Simulation summary

| Crystal | Space group | Functional | Bulk modulus B [GPa] |
|---|---|---|---|
| ZnInGaSe2STe | #1 | PET-OMAD-S+D3(BJ) (machine-learned potential) | 41 |